an isolated slab with 8 metal-atom layers built from bulk P42/nmc ZrO2 in the (100) orientation (Miller indices referred to a 3.6 × 3.6 × 5.2 Å cell, 1 H2O adsorbed per 37 Å² surface cell on each side) was studied in r2SCAN on r2SCAN+rVV10 geometries (remark: not checked against measurements; it may have no barrier to the lower form; only metastable), where its relative energy (references: bulk monoclinic P21/c and free H2O, 0 K) equals 299.7 meV per cation. an isolated pair of neutral Ti atoms (lowest electronic state found) was studied in scalar-relativistic r2SCAN, where its HOMO eigenvalue at an interatomic distance of 1.8 Å equals -3.34 eV. Within r2SCAN molecular dynamics, one impact of a neutral 25 eV Ar atom on initially clean buckled-dimer Si(100)-p(2×2) with 13.5 F atoms added per nm² (incident along the normal, on a line that passes 1.99 Å from F 0.9 Å above the top and 1.23 Å from F 0.2 Å below the top, slab at 0 K, depths below the host's highest atom, negative above it) (remark: one trajectory, not a mean) is found to have a rise in potential energy 311.6 fs into the simulation of 12.58 eV. Cr on Si's site in β-Si3N4 in P63/m (net spin 3 μB at charge -1 and 4 μB at charge -2) was studied in DD-r2SCAN + one-dimensional multiphonon theory with HSE06 coupling (remark: such values missed their lab check badly, and real capture can be far faster), where its direct MPE electron capture cross section at 300 K (initial charge -1) equals 1.2e-23 cm². Within rev-vdW-DF2, an adlayer of OH on Al/Co-terminated CoAl(110) (0.91 nm² cell) (remark: the surface itself rearranges; the program warned about an electronic state) is found to have a work function at a coverage of 13.2 per nm² of 2.65 eV and a layer-averaged Bader charge of the adsorbates at a surface density of 13.2 nm⁻² of -0.85 e. Within LDA, polar Pca2₁ orthorhombic HfO2 (ε_biax = +1%, (001) film, monodomain, axes: 1 long, 3 along P (P = 0 in fluorite)) (remark: not checked against measurements) is found to have a piezoelectric coefficient e33 of -1.74 C/m2, a piezoelectric coefficient e31 of -1.66 C/m2, a piezoelectric coefficient e32 of -1.42 C/m2, a piezoelectric coefficient e15 of -0.28 C/m2 and a piezoelectric coefficient e24 of 0.64 C/m2. Within ωB97M-V//r2SCAN+rVV10, hydroxylated bixbyite Y2O3(111) (3.1 bridging OH per nm²) with adsorbed MoF6 (non-dissociative adsorption, θ = 0.52 nm⁻²) (remark: not checked against measurements; a bond of the surface opens) is found to have an E_ads (negative for stable adsorption) of -4.12 eV. Within r2SCAN+rVV10//rev-vdW-DF2, the surface reaction N(CH3)3(ads) + O(ads) → CH3N(CH2)CH3(ads) + OH(ads) on W(110) (remark: the same calculation in rev-vdW-DF2 missed its lab check) is found to have a barrier height from the separately adsorbed reactants of 1.47 eV.